Computed values

transition-state theory with Eckart tunneling on PW6B95-D3(BJ)//ωB97X-D3(BJ) (ωB97X-V for some structures) gives gas-phase silyl group transfer between MoBr$_{4}$ and SiH$_{2}$Cl$_{2}$ producing Mo(SiHCl$_{2}$)Br$_{3}$ and HBr (remark: not checked against measurements) a log10 of the rate constant in cm³ molecule⁻¹ s⁻¹ (100 °C, high-pressure limit) of -31.5, a log10 of the rate constant in cm³ molecule⁻¹ s⁻¹ (200 °C, high-pressure limit) of -27.8, a log10 of the rate constant in cm³ molecule⁻¹ s⁻¹ (300 °C, high-pressure limit) of -25.4 and a log10 of the rate constant in cm³ molecule⁻¹ s⁻¹ (400 °C, high-pressure limit) of -23.6.
rev-vdW-DF2 on r2SCAN+rVV10 geometries gives the reaction Si-O + HBr → Si-Br + H-O of one molecule with one Si-O bond in MgSiO$_{3}$ (amorphous) (for one 1.64 Å Si–O bond chosen for a low-energy transition state, attacked Si bonded to 4 O, leaving O bonded to 2 Si and 1 Mg at 124° and 130° to that bond) (remark: barely checked against measurements; a learned potential made the glass; other bonds change too; probably about 0.2 eV too low, to judge by coupled cluster on molecules; the search is unsure in glasses with a metal; includes the molecule's move from another atom, where it may react more easily) an activation barrier (from the molecule's lowest state beside the bond) of 0.71 eV.
PBEsol ΔSCF on r2SCAN+rVV10 geometries predicts that a C atom (in C6H16HfN2; bonded to 3 H and N; one of 2 alike) of the adsorbed product of the step N-H* + N-Hf(NEtMe)3* → (N)2Hf(NEtMe)2* + HNEtMe (earlier: Hf(NEtMe)4 binds at N-H and loses NEtMe as HNEtMe) on β-Si$_{3}$N$_{4}$(0001) surface with 6.0 NH$_{2}$ and 6.0 NH groups per nm² (0.67 nm⁻² coverage) (remark: not checked against measurements; the product may have lower forms) has a core-level C 1s binding-energy shift (relative to C bonded to 3 H and N in gaseous Hf(NEtMe)4, a mean over 4 such atoms) of -1.12 eV.
HISS predicts that Al on Ga's site next to a vacancy of N in wurtzite GaN (P63mc) (net spin 1 μB at charge +2 and 0 μB at charge +1) (remark: one charge is never the lowest (negative U); the pair isn't bound at some charges; such values missed their lab check) has a vertical emission energy if radiative (electron capture at charge +2) of 2.09 eV and a vertical photoionization energy (hole release from charge +2) of 1.97 eV.
HSE06 predicts that Co on La's site in hexagonal La2O3 (P-3m1) (charge 0, spin 2, about Cs symmetry, nucleus: O with 1 Co at 1.95 Å and 3 La at 2.48 to 2.53 Å, 1.95 Å from the atom with the most spin) has a net p spin on the atom (in its PAW sphere) of 0.119 electrons.
optB88-vdW//rev-vdW-DF2 gives the surface reaction MoO$_{2}$Cl$_{2}$(ads) + Si(ads) → MoO$_{2}$Cl(ads) + SiCl(ads) on Mo(321) bearing 5.4 preadsorbed Si per nm² (A = 1.11 nm²) (remark: the same calculation in rev-vdW-DF2 missed its lab check on clean surfaces' barriers; it may split as it lands; the barrier may be too low, as DFT didn't follow the whole path) an activation barrier from the separately adsorbed reactants of 0.94 eV.
rev-vdW-DF2 with HSE06 band edges gives the Cd$_{W}$ defect in WO$_{3}$ (P2$_{1}$/c, #14) (each chemical potential set to the energy per atom of the pure element) (remark: not checked against measurements) a formation energy with Fermi level in mid gap of 9.94 eV and a most stable charge with Fermi level in mid gap of 0.00 e.
HISS predicts that interstitial H near the interface of Al2O3 on As-terminated GaAs(001) (2.4 Å into the GaAs from interface 2, the lower As-terminated (001) face of GaAs against Al2O3, bonded to 1 As at charge +1, bonded to 1 Ga at charge -1) (remark: one site in one model; shallow levels aren't counted; its depth differs with its charge) has a stable charge with the Fermi level at the VBM of GaAs of 1 e and a stable charge with the Fermi level at the CBM of GaAs of -1 e.
HSE06 gives an Al$_{Zr}$-Hf$_{Zr}$ pair in m-ZrO$_{2}$ (charge 0, spin 1/2, about C1 symmetry, nucleus: O with 3 Zr at 2.05 to 2.20 Å, 2.76 Å from the atom with the most spin) (remark: a lower, rearranged state exists) a principal ¹⁷O hyperfine value (smallest in size) of -1.52 MHz, a principal ¹⁷O hyperfine value (middle in size) of -1.84 MHz, a principal ¹⁷O hyperfine value (largest in size) of -21.8 MHz and a core-polarization part of the isotropic ¹⁷O hyperfine coupling of 5.52 MHz.
a mean-field microkinetic model on r2SCAN+rVV10//rev-vdW-DF2 (worse than guessing on published processes) predicts that the Ru(hfac)2(CO)$_{2}$ plus Zn(C$_{2}$H$_{5}$)$_{2}$ thermal ALD route to Ru on Ru(0001), precursor dosed first (doses: 10 Pa for 2 s then 100 Pa for 10 s, with 5 s purges, hfac: hexafluoroacetylacetonate) (remark: this model missed its lab check; the model has no sink for the precursor's carbon, so any that stays limits growth; the cycles deposit an excess of the co-reactant's metal, with solid C favoured; the co-reactant alone keeps depositing its own metal; not yet steady) has a net Ru growth per cycle (100 °C) of 0.00 atoms/nm².
r2SCAN predicts that one F atom replacing one O atom in amorphous In-Ga oxide (In:Ga atomic ratio 2:1) (O site, first-shell In at 2.12, 2.15, 2.24 and 2.26 Å in the undefected cell) (remark: a learned potential made the glass; not checked against measurements; one site in one model; it settled at another place or with other bonds; includes a lasting rearrangement of the glass) has a Fermi level, counted upwards from the conduction band minimum, at which the ion takes two electrons and parts into a neutral O vacancy and a distant ion (charge +1) of 1.27 eV.
HSE06 on r2SCAN geometries gives an O atom (bonded to 3 Ga; 1.91 Å from the defect) at an O vacancy (charge 0; the missing O was bonded to 3 Ga; nearest metals Ga at 1.2 Å, Ga at 1.7 Å, Ga at 2.6 Å, Ga at 3.1 Å and Ga at 3.1 Å) in a-Ga-Zn-O (cation ratio Ga:Zn = 5:1) (remark: such values missed their lab check; a learned potential made the glass; includes a lasting rearrangement of the glass) a quadrupole coupling C_Q of ¹⁷O of 5.74 MHz.